Computed values

Crystal; Space group; Method; Result
ordered In0.25Al0.75Te; P63mc; r2SCAN and r2SCAN+rVV10; "n (E ⊥ c) 2.821; n (E ∥ c) 2.500"
InAlSb2; P-4m2; r2SCAN and r2SCAN+rVV10; "n (E ⊥ c) 3.463; n (E ∥ c) 3.457"
KNiIO6; P312; r²SCAN; "n (E ⊥ c) 2.301; n (E ∥ c) 1.580"
AgAsO2; C2; r²SCAN; "n (E ∥ b) 1.948; refractive index n for polarisation along θ = 41° from z, φ = 180° from x 2.025; refractive index n for polarisation along θ = 49° from z, φ = 0° from x 2.063"